When PtCuSi (F-43m, no. 216) is calculated with DFT (r2SCAN), the average atomic basin volume of platinum from Bader analysis is 22.3 Å3, the average atomic basin volume of copper from Bader analysis is 11.8 Å3 and the average atomic basin volume of silicon from Bader analysis is 9.7 Å3. We ran DFT (r2SCAN) on LaYC3 (I213, no. 199) and found that its average atomic basin volume of lanthanum from Bader analysis is 20.3 Å3, its average atomic basin volume of yttrium from Bader analysis is 15.7 Å3 and its average atomic basin volume of carbon from Bader analysis is 14.0 Å3. We ran r²SCAN+U on A-site-ordered perovskite BaLaCo2O6 (P4/mmm, no. 123) and found that its average atomic basin volume of barium from Bader analysis is 20.2 Å3, its average atomic basin volume of lanthanum from Bader analysis is 17.1 Å3, its average atomic basin volume of cobalt from Bader analysis is 7.1 Å3 and its average atomic basin volume of oxygen from Bader analysis is 11.4 Å3. When Al2S3 (R-3c, no. 167) is calculated with DFT (r2SCAN), the average atomic basin volume of aluminum from Bader analysis is 4.7 Å3 and the average atomic basin volume of sulfur from Bader analysis is 25.6 Å3. We ran DFT (r2SCAN) on Fe3Ge4 (C2/m, no. 12) and found that its average atomic basin volume of iron from Bader analysis is 11.7 Å3 and its average atomic basin volume of germanium from Bader analysis is 17.3 Å3. When Ra2AmWO6 (Fm-3m, no. 225) is calculated with r²SCAN+U, the average atomic basin volume of radium from Bader analysis is 26.2 Å3, the average atomic basin volume of americium from Bader analysis is 17.6 Å3, the average atomic basin volume of tungsten from Bader analysis is 9.1 Å3 and the average atomic basin volume of oxygen from Bader analysis is 13.7 Å3. When K4PaO5 (P-1, no. 2) is calculated with DFT (r2SCAN), the average atomic basin volume of potassium from Bader analysis is 20.0 Å3, the average atomic basin volume of protactinium from Bader analysis is 15.9 Å3 and the average atomic basin volume of oxygen from Bader analysis is 17.6 Å3. We ran DFT (r2SCAN) on Sr2Mg3Au6 (R-3c, no. 167) and found that its average atomic basin volume of strontium from Bader analysis is 19.2 Å3, its average atomic basin volume of magnesium from Bader analysis is 6.8 Å3 and its average atomic basin volume of gold from Bader analysis is 30.8 Å3. We ran DFT (r2SCAN) on Hf6RuZn5 (Cmmm) and found that its average atomic basin volume of hafnium from Bader analysis is 15.7 Å3, its average atomic basin volume of ruthenium from Bader analysis is 24.0 Å3 and its average atomic basin volume of zinc from Bader analysis is 18.4 Å3. We ran r²SCAN+rVV10 on Ba2HCl3 (Ibam, no. 72) and found that its average atomic basin volume of barium from Bader analysis is 26.6 Å3, its average atomic basin volume of hydrogen from Bader analysis is 13.9 Å3 and its average atomic basin volume of chlorine from Bader analysis is 31.3 Å3. When SrCaMn2O6 (Pmc21, no. 26) is calculated with r²SCAN+U, the average atomic basin volume of strontium from Bader analysis is 14.3 Å3, the average atomic basin volume of calcium from Bader analysis is 11.1 Å3, the average atomic basin volume of manganese from Bader analysis is 6.5 Å3 and the average atomic basin volume of oxygen from Bader analysis is 11.4 Å3. We ran DFT (r2SCAN) on Mo5Re24 (I-43m, no. 217) and found that its average atomic basin volume of molybdenum from Bader analysis is 13.9 Å3 and its average atomic basin volume of rhenium from Bader analysis is 15.4 Å3. We ran DFT (r2SCAN) on Ti6Sn2C (P-3m1, no. 164) and found that its average atomic basin volume of titanium from Bader analysis is 12.9 Å3, its average atomic basin volume of tin from Bader analysis is 28.9 Å3 and its average atomic basin volume of carbon from Bader analysis is 13.1 Å3. When V4AuAl3 (Immm, no. 71) is calculated with DFT (r2SCAN), the average atomic basin volume of vanadium from Bader analysis is 13.2 Å3, the average atomic basin volume of gold from Bader analysis is 25.9 Å3 and the average atomic basin volume of aluminum from Bader analysis is 12.4 Å3. We ran DFT (r2SCAN) on Y2Rh2Cu (Immm, no. 71) and found that its average atomic basin volume of yttrium from Bader analysis is 15.4 Å3, its average atomic basin volume of rhodium from Bader analysis is 24.1 Å3 and its average atomic basin volume of copper from Bader analysis is 17.1 Å3. When Sr2MgIrO6 (I4/m, no. 87) is calculated with DFT (r2SCAN), the average atomic basin volume of strontium from Bader analysis is 15.7 Å3, the average atomic basin volume of magnesium from Bader analysis is 4.4 Å3, the average atomic basin volume of iridium from Bader analysis is 10.1 Å3 and the average atomic basin volume of oxygen from Bader analysis is 12.7 Å3.